Computed values

| compound | system | method | remark | C_Q (e²qQ/h) of ¹¹⁵In [MHz] |
|---|---|---|---|---|
| amorphous InGaZnO4 | In atom (bonded to 5 O at 2.07 to 2.26 Å), melt-quench model no. 7, without defects | HSE06 on r2SCAN geometries | such values missed their lab check, which had only other elements; a learned potential made the glass | -181 |